First-principles data

Q: What does r2SCAN+rVV10 give for a neutral missing bismuth atom (v_Bi) in BiOS in I4/mmm, no. 139?
A: The M_tot(with vacancy) − M_tot(pristine) is 0.00 μB.

Q: What does r2SCAN+U give for a neutral missing oxygen atom (v_O) in K2MnAs2O7 in P-421m, no. 113?
A: The M_tot(with vacancy) − M_tot(pristine) is 0.00 μB.

Task: estimate the r2SCAN+rVV10 result for a neutral missing tellurium atom (v_Te) in LiZn3In5Te2Se9 in C2, no. 5.
Answer: M_tot(with vacancy) − M_tot(pristine) 0.00 μB

Q: What does DFT-r2SCAN give for a neutral missing nitrogen atom (v_N) in calcium zirconium nitride (CaZrN2) in C2/c, no. 15?
A: The M_tot(with vacancy) − M_tot(pristine) is 0.00 μB.